Formula & Space group & System & Functional & Result \\
\hline
monoclinic Mn$_{2}$Cd$_{4}$Se$_{3}$Te$_{3}$ & Pm, monoclinic & -2.4% biaxial strain in the (001) plane & RPBE & largest on-site spin moment 4.221 μ_B \\
hexagonal BiGaCo$_{4}$ & P$\bar{6}$m2, hexagonal & - & DFT (PBE) & mean atomic volume 13.7 Å³/atom \\
tetragonal AlPtWTi & P4mm, tetragonal & - & DFT (PBEsol) & mean atomic volume 15.0 Å³/atom \\
Au4GaPb & R3 & at 12 GPa & RPBE & near-Fermi-level density of states (DOS, window half-width ≈ 0.2 eV) 0.291 states/eV per atom \\
orthorhombic GaIn$_{3}$As$_{3}$Sb & Amm2, orthorhombic & - & PW91 & ΔE$_{f}$ -0.19 eV/atom \\
Mg5ZnS6 & Cmmm & - & MACE-MPA-0 (machine-learned potential) & bulk elastic modulus 72 GPa \\
monoclinic thorium titanate & C2/c, monoclinic & - & r2SCAN meta-GGA & computed energy gap 3.66 eV \\
monoclinic Al$_{6}$AsSb$_{5}$ & Cm, monoclinic & - & DFT (PBEsol) & mean atomic volume 28.2 Å³/atom \\